DFT results

AgScS2 (space group Pnma) | r2SCAN with independent particles and HSE06's gap | high-frequency dielectric constant ε∞ in the independent-particle approximation: 7.24 | variation of the optical absorption onset with polarisation: 0.38 eV | maximum theoretical power conversion efficiency (PCE) of a solar absorber layer 500 nm thick: 8.1 % | absorption coefficient at 589 nm: 0.00 per μm
antimony telluride iodide (SbTeI) (space group C2/m, #12) | r2SCAN+rVV10 with independent particles and r2SCAN+rVV10's gap | high-frequency dielectric constant ε∞ in the independent-particle approximation: 12.76 | variation of the optical absorption onset with polarisation: 0.20 eV